r2SCAN meta-GGA run on β-Si3N4, (C_Si + Hf_Si) complex, charge -2, C1 symmetry, local vibrational mode: the highest of 2, mainly a stretch of N-C finished: mode kinetic energy fraction on the defect C = 0.60, normalized kinetic energy distribution (KED) weight in the mode for a neighboring N atom 1.31 Å away from the defect's C = 0.36, vibration angle of the defect's C atom with respect to the c-axis = 60 degrees
LDA on r2SCAN+rVV10 geometries run on P substituting for N at the 180° domain wall on (11-20) in wurtzite AlN, armchair inversion domain boundary, charge state 0, one defect per 107 Å² of wall area (remark: not checked against measurements) finished: binding energy of the defect to the domain wall, positive for attraction = 0.025 eV, absolute domain-to-domain energy difference of the defect = 0.000 eV
HSE06-D3(BJ)//r2SCAN+rVV10 run on α-AlF3(01-12) with an added AlF3 monomer, reaction Al* + F* + H(Me2amd)(g) → Al(Me2amd)* + HF(g) (Me2amd = N,N'-dimethylacetamidinate) at the added Al atom (originally bonded to 5 F), in-plane supercell area: 1.92 nm2 (remark: not checked against measurements; a state may be metastable) finished: ΔE_rxn for the ligand-uptake step = -0.02 eV
rev-vdW-DF2 run on clean tantalum (110) surface, ordered monolayer of the phosphonic acid C12H27O3P (R-PO(OH)2 → RPO3* + H2, R = dodecyl), areal density 4.35 nm⁻², 1-molecule supercell (remark: this kind of calculation missed its lab check; such tilts were far too large) finished: chain tilt with respect to the substrate normal = 37 degrees
HSE06+rVV10 on r2SCAN+rVV10 geometries run on one Sn atom on a free-standing 1H-MoSe2 sheet missing one complete MoSe_6 trigonal prism (remark: the same calculation in r2SCAN+rVV10 missed its lab check; the empty opening is metastable) finished: maximum binding energy over all sites, relative to the free atom (positive = bound) = 6.87 eV, energy of the most strongly bound site measured from the adatom state on the pristine sheet = -5.76 eV
r2SCAN+rVV10 run on a-Al2O3 with an OH site density of 7.2 sites/nm², reaction O-H* + Ru(chd)(CO)3 → O-Ru(CO)3(chd·H)* (Ru(chd)(CO)3 = tricarbonyl(1,3-cyclohexadiene)ruthenium), 1.11 nm² periodic slab model (remark: not checked against measurements; one patch of a glass that a learned potential made; the slab has a lower form) finished: ΔEr for forming the adsorbed products from the non-interacting reactants = 0.13 eV
DFT-LDA run on Hf-substituted rutile TiO2 (1 Hf_Ti per 16-f.u. cell), stress-free, space group Fmmm, the ideal rutile cell's axes a ≤ b (remark: the same calculation in r2SCAN+rVV10 missed its lab check; functionals disagree on whether it's polar; undoped rutile TiO2 comes out much too soft) finished: soft-mode frequency (E ∥ a) = 54 cm-1, soft phonon frequency for polarization along b = 54 cm-1, soft-mode wavenumber along c = 58 cm-1, soft-mode dielectric strength normalised to the sum over all polar phonons (E ∥ a) = 0.16, soft-mode dielectric strength normalised to the sum over all polar phonons (E ∥ b) = 0.16, fraction of the c-axis ionic permittivity due to the soft mode = 0.52
HSE06 hybrid DFT run on H2O impurity (one molecule, intact or as two OH) in amorphous 5:1:3 In-Ga-Zn oxide, at a site beside a void where it rests at charge 0 as two hydroxyls, with O bonded to Zn at 2.06 Å, In at 2.23 Å, In at 2.24 Å, and O bonded to Zn at 2.08 Å, In at 2.15 Å, In at 2.51 Å (remark: a learned potential made the glass; not checked against measurements, and a related check on crystals missed; one site in one model) finished: dissociation energy ΔE_diss (intact molecule → two hydroxyls) = -0.30 eV
PW6B95-D3(BJ)//ωB97X-D3(BJ) run on gas-phase conversion of TaBr5 to TaBr4I via protonolysis by HI with release of HBr (remark: the same calculation in ωB97M-V missed its lab check on activation energies) finished: enthalpic barrier at 298 K from infinitely separated reactants along the singlet reaction path = 12.4 kJ mol⁻¹
HSE06 hybrid DFT run on diamond cubic Si, (Ga_Si + Pt_Si) complex, total magnetic moment 1 μB for q = 0 and 0 μB for q = -1 (remark: the spin is unsure) finished: acceptor ionization energy (0/-1) = 0.74 eV, acceptor level (0/-1) below Ec = 0.40 eV
r2SCAN meta-GGA run on amorphous indium gallium zinc oxide with an atomic ratio of In:Ga:Zn = 3:1:1, O atom (bonded to 2 In, 1 Ga and 1 Zn; 3.62 Å from the defect) at interstitial H (charge +1; as a hydroxyl; nearest metals In at 2.4 Å, In at 2.8 Å, Zn at 2.8 Å, In at 2.8 Å and In at 2.9 Å) (remark: not checked against measurements; a learned potential made the glass; without the cell's charged background, about 0.2 eV higher per unit of positive charge; with the core hole its sign may differ) finished: initial-state ΔBE(O 1s) vs. the O mean in the defect-free film = -0.20 eV, change in the atom's initial-state O 1s binding energy on introducing the defect = 0.22 eV
LAK + Boltzmann transport with a constant mean free path run on ZnPd5Se [P4/mmm], r2SCAN-optimized geometry (remark: not checked against measurements) finished: transverse orbital magnetoresistance Δρ/ρ at Bλ = 100 T nm (averaged over three axes) = 2.5 %, transverse orbital magnetoresistance Δρ/ρ at Bλ = 1000 T nm (averaged over three axes) = 55 %, three-axis-averaged longitudinal orbital magnetoresistance at Bλ = 100 T·nm = 0.81 %, three-axis-averaged longitudinal orbital magnetoresistance at Bλ = 1000 T·nm = 17 %